Computed values

Compound & System & Theory & Remark & Initial-state ΔBE(Ga 1s) vs. the Ga mean in the defect-free film [eV] & Initial-state ΔBE(Ga 1s) vs. the same atom without the defect [eV] \\
\hline
underdense amorphous InGaZnO$_4$ of density 5.53 g/cm³ & Ga atom (bonded to 4 O; 2.61 Å from the defect) at an O vacancy (charge +2; the missing O was bonded to 1 In and 2 Ga; nearest metals In at 2.1 Å, Ga at 2.6 Å, Ga at 2.6 Å, In at 3.3 Å and Zn at 3.4 Å) & r2SCAN & not checked against measurements; a learned potential made the glass; without the cell's charged background, about 0.2 eV higher per unit of positive charge; with the core hole its sign may differ & -0.23 & 0.14 \\